## CsKPo2 (P-6m2)
r²SCAN+rVV10 results
mean electron mass: 0.22 electron masses

## Mg2GaTaN4 (Pmn21)
DFT-r2SCAN results
energy above hull: 62 meV/atom
cohesive energy: 5.27 eV/atom
density: 5.84 g/cm³
formation energy with spin-orbit coupling: -1.093 eV/atom